Simulation summary

Formula & Space group & Method & Remark & Formation energy [eV/atom] & experimental value \\
\hline
NaAuF2 & P63/mmc & r2SCAN+rVV10 & - & -1.70 & - \\
Mg$_{2}$BN$_{2}$Cl & #15 & DFT (r2SCAN) & - & -1.38 & - \\
ordered Al$_{0.5}$Ga$_{0.5}$P$_{0.5}$Sb$_{0.5}$ & #9 & hybrid DFT (HSE06) & - & -0.41 & - \\
Na2BaS2 & P-3m1 & PET-MAD-S 1.6 (machine-learned potential) & - & -1.77 & - \\
ordered Zr$_{1.5}$Ti$_{0.5}$N$_{2}$O & #38 & r2SCAN+D3(BJ)-ATM & - & -2.30 & - \\
ZnNiPt$_{2}$ & #65 & rSCAN & - & -0.36 & - \\
Fe2NiGa & F-43m & DFT (r2SCAN) & - & -0.18 & - \\
Sn$_{2}$Pd$_{3}$Ag$_{2}$ & #160 & OFR2 & - & -0.32 & - \\
WNb$_{2}$Si$_{6}$ & #21 & PET-OMat-S (machine-learned potential) & - & -0.45 & - \\
AgAuCaBa & #216 & DFT (PBEsol) & - & -0.42 & - \\
PbIn$_{2}$Br$_{2}$I$_{2}$ & #12 & DFT (r2SCAN) & - & -0.86 & - \\
silicon diselenide (SiSe$_{2}$) & #92 & hybrid DFT (HSE06) & doubtful & -0.09 & SiSe2 (phase not stated): formation enthalpy -177.6 kJ/mol (single crystal, 298.15 K, fluorine combustion calorimetry) \\
Al$_{3}$CuAuNiZr$_{3}$ & #174 & AM05 & doubtful: it includes the strain energy of another functional's geometry & -0.60 & - \\
MgPtSn & F-43m & PET-OMAD-S (machine-learned potential) & - & -0.67 & - \\
ZnAuZrMg & #216 & WC & - & -0.45 & - \\
LaZnN & P42/mmc & hybrid DFT (HSE06) & doubtful: it includes the strain energy of another functional's geometry & -0.50 & - \\
TiNb2B6 & R-3m & hybrid DFT (HSE06) & - & -0.94 & - \\
RuWNbC$_{3}$ & #38 & DFT (r2SCAN) & - & -0.04 & - \\
ordered Sr$_{2}$Cd$_{0.5}$Hg$_{0.5}$As$_{2}$ & #8 & PET-MAD-S 1.6 (machine-learned potential) & - & -1.10 & - \\
AuSrO$_{2}$ & #12 & DFT (PBEsol) & - & -1.58 & - \\
LuLa$_{3}$S$_{4}$TeSe & #1 & hybrid DFT (HSE06) & - & -2.22 & - \\
ordered Ga$_{0.5}$Al$_{0.5}$BSb$_{2}$ & #25 & DFT (PBEsol) & - & 0.29 & - \\
Mg2LaAs2 & P-3m1 & AM05 & - & -0.91 & - \\
Ni$_{6}$ZrHf$_{2}$Mg$_{3}$ & #71 & DFT (r2SCAN) & - & -0.32 & - \\
ZnScAsO & #129 & DFT (PBEsol) & - & -1.70 & - \\
HgCaNaSb & #216 & DFT (r2SCAN) & - & -0.74 & - \\
ZrLiSe$_{2}$ & #164 & optB88-vdW & - & -1.44 & - \\
CdGePBi & #24 & r2SCAN+rVV10 & - & 0.08 & - \\
ordered Cs$_{0.5}$Na$_{0.5}$NbO$_{3}$ & #6 & DFT (LDA) & doubtful: it includes the strain energy of another functional's geometry & -2.79 & - \\
AlCrS$_{3}$ & #36 & rVV10 & - & -1.03 & - \\
ordered Al$_{0.25}$In$_{0.25}$Ga$_{0.5}$As$_{0.75}$Sb$_{0.25}$ & #38 & r2SCAN+SOC & - & -0.36 & - \\
ZrNbV2N4 & Pmm2 & PET-OMat-S (machine-learned potential) & - & -1.19 & - \\